Compound & Symmetry & System & Functional & Energy above the competing-phase mixture (RPBE) [meV/atom] \\
\hline
CoNi14In7 & Amm2 & compare: mixture & RPBE against the same mixture relaxed again & 54 \\